DFT results

Crystal; Case; Theory; Remark; Barrier to permeation (highest point of the easiest path through the glass, relative to the free gas) [eV]; Barrier to diffusion (highest point of the easiest path through the glass, relative to the lowest site) [eV]
As₂Se₃ (amorphous); one H2 molecule, one amorphous cell, at the diffusion path's bottleneck, nearest atom 1.52 Å from its center in the gas-free matrix, minimum penetrant–matrix distance H–Se 2.63 Å; r2SCAN on r2SCAN+rVV10 geometries; "not checked against measurements; a learned potential made the glass"; 0.38; 0.39